Calculated properties

the reaction CH2NH2* → CHNH2* + H* on Mo(111) / RPBE//rev-vdW-DF2 (remark: not checked against measurements) / ΔE_rxn (species adsorbed separately): 0.03 eV
aqueous GeF3-SiH3 + OH⁻ reaction (Ge–Si cleavage, SiGe cluster model), 1 M etchant, 3 more waters treated explicitly, associative channel / ωB97M-V/SMD//B3LYP-D4 (remark: this method missed its lab check) / E_elec(RC) rel. to isolated reactants: -19.3 kJ/mol / electronic energy change on forming the intermediate adduct from the isolated reactants: -146.5 kJ/mol / electronic energy of the second transition state relative to the separated reactants (Ge-O forms, Ge-Si breaks and H transfer): 16.7 kJ/mol / electronic energy of the exit-channel complex relative to the separated-reactant asymptote: -161.8 kJ/mol
gas-phase reaction MoF4Cl → MoF3Cl + F / a collision-limit estimate on r²SCAN-D4//PBE0-D3(BJ) (remark: not checked against measurements) / log10 of the upper limit to the high-pressure-limit rate constant (s⁻¹) at 200 °C: -27.4 / log10 of the upper limit to the high-pressure-limit rate constant (s⁻¹) at 300 °C: -19.6 / log10 of the upper limit to the high-pressure-limit rate constant (s⁻¹) at 400 °C: -14.1
the gas-phase reaction Zn(SH)2 → Zn(SH) + SH / CCSD(T)//PBE0-D3(BJ) (remark: not checked against measurements) / ΔH_diss(298 K) of the bond: 356.4 kJ/mol